crystal  symmetry  case  method  volume [Å³/atom]
Mn₂Fe₃Zn₄  P3̄m1  at 12 GPa  rVV10  12.0
CoIr₃Ga₄  Im3̄m  -  PBEsol  13.4
Cd7Se3Te4  R3m  -  PBEsol+D3  30.1
VRuGa  P6₃/mmc  -  rMS-RPBEl  13.7